First-principles data

crystal, space group, method, r2SCAN superconducting transition temperature from isotropic Eliashberg theory [K]
ordered Sr0.5Ca0.5Cd2, P6/mmm, isotropic Eliashberg theory in r²SCAN, 0.3
Ho3Tl4, R-3, isotropic Eliashberg theory in r²SCAN, 2.9